Calculated properties

| compound | space group | case | method | surface energy [J/m2] |
|---|---|---|---|---|
| Hf5Rh4Zn (110) surface | P4/mmm | slab thickness = 9.3 Å | r2SCAN | 1.65 |